DFT-r2SCAN predicts that Pd$_\text{Ta}$ in Ba$_2$LaTaO$_6$ [R$\bar{3}$] (1 in 4) has a net spin moment of the cell of 1 μB and a largest spin moment on one atom of 0.323 μB.
DFT-PBEsol gives Cl$_\text{O}$ (site 3 of 4) in Ca$_3$Mn$_2$O$_7$ [Cmc2$_1$] (1 in 28) (remark: not the ground state; doubtful: the moment doesn't fit the electron count, so bands are partly filled on this k-mesh) a net spin moment of the cell of 24.56 μB and a largest spin moment on one atom of 2.611 μB.